Simulation summary

PBEsol predicts that monoclinic PtNb2 in C2/m has a volume per atom of 16.5 Å^3/atom.